Calculated properties

[HISS] tetragonal ZrTaSi(100) in P4/nmm, 9.5 Å thin film: workfunction = 4.1 eV
[DFT (PBEsol)] Cu₂Sb₂S₅, substitutional Sn impurity at the Sb site in a sheet, on 1 of 8 sublattice sites: workfunction = 5.8 eV
[r2SCAN+D3(BJ)-ATM] rhombohedral Ti₇Sn₄(10-11) in R-3m, 9.5 Å thin film: workfunction = 3.8 eV
[DFT (LDA)] tetragonal ZrNi₅Al₄(110) in P4/mmm, 4.1 Å thin film: workfunction = 4.3 eV